Calculated properties

formula	space group	functional	effective hole mass parallel to b [m_e]	effective hole mass parallel to a [m_e]	out-of-plane hole effective mass (⊥ ab) [m_e]
SmNdK₂S₄	P2/m	r²SCAN+rVV10	0.66	0.67	3.3